Calculated properties

CdHgZn2S4 (space group P3m1) (-1% biaxial strain in the (0001) plane) was studied in PET-MAD-S 1.6 (machine-learned potential), where its energy relative to the unstrained cell equals 1.467 meV/atom and its mean in-plane stress, positive in tension equals -1.065 GPa.

Ag2SiTeO6 (space group R3) (+1.2% biaxial strain in the (0001) plane) was studied in MACE-MPA-0 (machine-learned potential), where its energy relative to the unstrained cell equals 3.040 meV/atom and its mean in-plane stress, positive in tension equals 3.157 GPa.